First-principles data

* wurtzite ZnO [P63mc], Li on Zn's site next to a vacancy of O: r²SCAN (1+/1-) level relative to the valence band maximum 1.23 eV
* Mg4 Se6 Sn1 [No. 9], V_Se defect, 4a (0.12, 0.27, 0.29): DD-RSH-CAM (remark: further charges may be stable) (2+/0) level relative to the valence band maximum 1.10 eV, (2+/0) level's depth below the conduction band minimum 2.22 eV
* huntite-type HoAl3(BO3)4, Si_Al defect: DD-RSH-CAM (remark: 4f levels left out) (1+/0) level relative to the valence band maximum 7.90 eV, donor ionization energy (1+/0) 1.83 eV, acceptor ionization energy (0/1-) 8.04 eV, (0/1-) level's depth below the conduction band minimum 1.70 eV
* NaZnP [P4/nmm], Al on Zn's site: HSE06 (1+/0) level relative to the valence band maximum 1.75 eV, donor ionization energy (1+/0) 0.02 eV
* Ga2 O4 Sr1 [No. 14], N_O defect, on the 4e position, fractional coordinates 0.45, 0.14, 0.47: HSE06 acceptor ionization energy (0/1-) 3.03 eV, (0/1-) level's depth below the conduction band minimum 1.54 eV
* Al1 In2 N3 [No. 36], V_N defect, Wyckoff site 8b, x = 0.15, y = 0.18, z = 0.6: r2SCAN with HSE06 band edges (3+/2+) level relative to the valence band maximum 0.34 eV, (3+/2+) level's depth below the conduction band minimum 1.73 eV, (2+/1+) level relative to the valence band maximum 0.44 eV, (2+/1+) level's depth below the conduction band minimum 1.62 eV, (1+/0) level relative to the valence band maximum 2.04 eV, donor ionization energy (1+/0) 0.02 eV
* alpha-Ga4GeO8 [No. 12], Al_Ge defect: r2SCAN with HSE06 band edges acceptor ionization energy (0/1-) 1.48 eV, (0/1-) level's depth below the conduction band minimum 2.77 eV
* ordered ZnGe0.5Si0.5N2 [No. 82], V_Si defect: r2SCAN with HSE06 band edges (remark: further charges may be stable) (4+/3+) level relative to the valence band maximum 0.57 eV, (4+/3+) level's depth below the conduction band minimum 3.44 eV, (3+/2+) level relative to the valence band maximum 0.60 eV, (3+/2+) level's depth below the conduction band minimum 3.40 eV, (2+/1+) level relative to the valence band maximum 1.44 eV, (2+/1+) level's depth below the conduction band minimum 2.57 eV